Q: What does r2SCAN+U give for monoclinic CuMgAs$_2$O$_7$ [#14]?
A: The magnetic moment is 0.0 μB/atom.

Task: estimate the r²SCAN result for tetragonal BaPd$_2$In$_2$ [#129].
Answer: reflectivity at 450 nm 43 %, reflectivity at 550 nm 67 %, reflectivity at 633 nm 69 % and reflectivity at 650 nm 69 %